rutile titanium dioxide [P4_2/mnm, tetragonal], rhenium at the titanium position (ReTi), spin state with total moment 2 μB for defect charge +1 and 3 μB for defect charge 0, metastable form of the defect at charge +1 by HISS (remark: depends on the cell's size; such values missed their lab check) -> vertical emission energy if radiative (electron capture at charge +1) 0.52 eV, vertical photoionization energy (electron release from charge 0) 2.45 eV
Si (silicon), arsenic–silicon complex (As_Si–Si_i), total magnetic moment 1 μB for q = 0 and 0 μB for q = -1 by hybrid DFT (HSE06) (remark: it has rearranged away from the named sites; such energies were too low in their lab check) -> vertical emission energy if radiative (electron capture at charge 0) 0.23 eV, vertical photoionization energy (electron release from charge -1) 0.49 eV, vertical emission energy if radiative (hole capture at charge -1) 0.65 eV, vertical photoionization energy (hole release from charge 0) 0.91 eV
GaAs (gallium arsenide), copper–hydrogen complex (Cu_Ga–H_i), total magnetic moment 1 μB for q = 0 and 0 μB for q = -1 by hybrid DFT (HSE06) (remark: such energies were too low in their lab check) -> vertical emission energy if radiative (electron capture at charge 0) 1.07 eV, vertical photoionization energy (hole release from charge 0) 0.28 eV
monoclinic zirconia, nitrogen at the oxygen position (NO), oxygen site having 3 zirconium neighbours, mean distance 2.09 Å, excess of spin-up over spin-down worth 1 μB at charge +4 and 0 μB at charge +3, charge +4 relaxed to a metastable form by hybrid DFT (HSE06) (remark: it has rearranged away from the named sites; one charge is never the lowest (negative U); the spin is unsure; the host also self-traps holes; such energies were too low in their lab check) -> vertical emission energy if radiative (hole capture at charge +3) 0.14 eV, vertical photoionization energy (hole release from charge +4) 2.78 eV
monoclinic hafnium oxide [P2_1/c, monoclinic], calcium–fluorine complex (Ca_Hf–F_i), spin state with total moment 1 μB for defect charge -2 and 0 μB for defect charge -3, metastable form of the defect at charge -2 by HISS (remark: one charge is never the lowest (negative U); the host also self-traps holes; such values missed their lab check) -> vertical emission energy if radiative (hole capture at charge -3) 0.73 eV, vertical photoionization energy (hole release from charge -2) 4.21 eV
GaP (gallium phosphide), arsenic at the gallium position (AsGa), total magnetic moment 1 μB for q = +1 and 0 μB for q = 0 by DD-r2SCAN (remark: such values missed their lab check) -> vertical emission energy if radiative (electron capture at charge +1) 0.99 eV, vertical photoionization energy (electron release from charge 0) 1.35 eV, vertical emission energy if radiative (hole capture at charge 0) 1.01 eV, vertical photoionization energy (hole release from charge +1) 1.36 eV
beta-Ga2O3 [C2/m], Zn on Ga's site next to interstitial H, on the Ga site with 4 O neighbours at a mean 1.84 Å, net spin 1 μB at charge +1 and 0 μB at charge 0 by DD-r2SCAN (remark: such values missed their lab check) -> vertical emission energy if radiative (electron capture at charge +1) 2.69 eV, vertical photoionization energy (electron release from charge 0) 5.31 eV
cubic yttrium oxide [Ia-3, cubic], vacant yttrium site (VY), Y sublattice position coordinated by 6 O atoms, mean separation 2.28 Å, total spin magnetization 2 μB (charge state +1), 1 μB (charge state 0) by DD-r2SCAN (remark: the host also self-traps holes; such values missed their lab check) -> vertical emission energy if radiative (hole capture at charge 0) 0.48 eV, vertical photoionization energy (hole release from charge +1) 3.10 eV